DFT results

Formula & Space group & Case & Theory & Result \\
\hline
ScRhTe & F-43m & - & DFT-HSE06 & a-axis length 6.253 Å; D$_{calc}$ 7.482 g cm⁻³; mean nearest-neighbour (NN) spacing 2.708 Å; shortest Rh nearest-neighbour distance 2.708 Å; first-shell Rh bond distance (max.) 2.708 Å \\
tetragonal TaNi$_{6}$Sn & P4/mmm, no. 123 & -1% equibiaxial strain in (110) & DFT-r2SCAN & a-axis length 3.662 Å; lattice parameter c 7.240 Å; D$_{calc}$ 11.15 g cm⁻³; mean nearest-neighbour (NN) spacing 2.540 Å; shortest Sn nearest-neighbour distance 2.566 Å; first-shell Sn bond distance (max.) 2.618 Å \\